* K5SnBi3 (space group P21/c): r²SCAN+rVV10 NN Sn–Bi separation 2.92 angstrom, NN K–Bi separation 3.51 angstrom
* BiCaO5P (space group P-1): r²SCAN band gap E_g neglecting spin-orbit coupling (r2SCAN) 4.12 eV
* CaEu(OH)2I2 (space group Cm): r²SCAN net spin moment 0.88 μ_B/atom
* CuSi2Sr (space group Pnma): r²SCAN magnitude of the Cu quadrupole coupling constant 9.65 MHz, frequency of the uppermost Cu NQR line 5.18 MHz
* Y3ScMg (space group C2/m): r²SCAN unscreened plasma frequency 1.57 eV, root-mean-square Fermi velocity 2.05 ×10⁵ m/s, ρ_0λ product 45.1 ×10⁻¹⁶ Ω m², minimum plasma frequency 0.69 eV, max. plasma freq. 2.28 eV, resistivity × MFP along the best axis 23.0 ×10⁻¹⁶ Ω m²
* SrRh12Si6 (space group R-3m): r²SCAN ρλ figure of merit along the worst transport axis 18.6 ×10⁻¹⁶ Ω m²
* Co5La (space group Imma): r²SCAN avg. Bader charge (La) 1.39 e, avg. Bader charge (Co) -0.28 e
* GdOSeTl (space group P4/nmm): HSE06 calculated E_g^dir 1.63 eV
* CHf2InZr (space group P4/mmm): r²SCAN avg. Bader vol. (Hf) 16.4 Å^3, avg. Bader vol. (Zr) 15.7 Å^3, avg. Bader vol. (In) 29.4 Å^3, avg. Bader vol. (C) 14.6 Å^3
* Fe2MgO6Sn (space group R3), 119Sn Mössbauer resonance: r²SCAN Sn isomer shift δ (vs. CaSnO3 or SnO2) 0.21 mm/s, electric quadrupole splitting at the tin nucleus -0.26 mm/s, EFG V_zz (Sn) 3.15 ×10²¹ V/m², EFG asymmetry parameter η at the Sn site 0.00
* CTeZr2 (space group R3m): r²SCAN wavelength at the reflectance minimum 490 nm, dip reflectance 37 %
* NbPd2Rh (space group P4/mmm): r²SCAN (remark: metallic, and in good metals electrons carry most of the heat) bulk-to-shear modulus ratio 2.11, longitudinal sound velocity 5.81 km/s, speed of sound (transverse waves) 3.13 km/s, average elastic wave velocity v_m 3.50 km/s, Θ_D 422 K, minimal lattice thermal conductivity (k_min) 1.1 W/mK